Calculated properties

With DD-PBE0 on HSE06 geometries, we obtain for F incorporated on the O sublattice paired with F incorporated on the O sublattice in α-quartz GeO2 (charge +1, spin 1/2, about C1 symmetry, nucleus: Ge with 4 O at 1.73 to 1.74 Å, 3.39 Å from the atom with the most spin) (remark: this charge is never the stable one; the sign means little, as η is near 1) a CQ(⁷³Ge) of 16.4 MHz.
With DD-PBE0 on HSE06 geometries, we obtain for Ge incorporated on the La sublattice paired with N incorporated on the O sublattice in A-type La2O3 (charge +1, spin 1/2, on the O site with 4 La at a mean 2.39 Å, about C1 symmetry, nucleus: Ge with 3 O at 1.78 to 1.82 Å and 1 N at 1.83 Å, part of the defect, 1.83 Å from the atom with the most spin) (remark: this charge is never the stable one) a CQ(⁷³Ge) of -41.6 MHz and a local spin population from Voronoi analysis of 0.002 electrons.